DFT results

crystal  space group  case  functional  mean nearest-neighbor separation [Å]  height difference between the highest and lowest nuclei in the film [Å]  minimum interatomic distance [Å]
tetragonal BaSrHfZrO6(100) slab  I-4  film 8.8 angstroms in thickness  DFT-PBE  2.138  7.899  1.931